Computed values

* In2Ga4As5Sb (space group Pm), As_Ga⁰ (site 2 of 4), periodic cell with 24 atoms: HSE06 calculated gap between the highest occupied and lowest unoccupied levels 0.000 eV
* Sr3HfFe2O9 (space group P-3m1), Mn substituting for Fe, 1 in 6: HSE06 (remark: doubtful: the cells may differ in a second way, such as a distortion that only some of them made, so their differences needn't come from the stated change) calculated gap between the highest occupied and lowest unoccupied levels 0.768 eV, highest spin moment of any atom 3.885 μB
* PbCdSnTe3 (space group P1), Pb_Te⁰ (next to 3 Cd, 2 Pb and 1 Sn), periodic cell with 36 atoms: HSE06 calculated gap between the highest occupied and lowest unoccupied levels 0.000 eV
* HfPtGe (space group Pnma), V_Ge⁰, periodic cell with 24 atoms: HSE06 calculated gap between the highest occupied and lowest unoccupied levels 0.000 eV
* InGa2P2Sb (space group Imm2): optPBE-vdW calculated gap between the highest occupied and lowest unoccupied levels 0.034 eV
* Ga3AlN3P (space group R3m), As_N, substitution level 1/12: PBEsol calculated gap between the highest occupied and lowest unoccupied levels 0.000 eV
* CdHg4Te5 (space group I-4), Sb_Te (next to 4 Hg), substitution level 1/15: LDA calculated gap between the highest occupied and lowest unoccupied levels 0.000 eV
* zinc blende beryllium selenide, Sn_Be, substitution level 1/16: GW (G₀W₀@r2SCAN) calculated gap between the highest occupied and lowest unoccupied levels 1.635 eV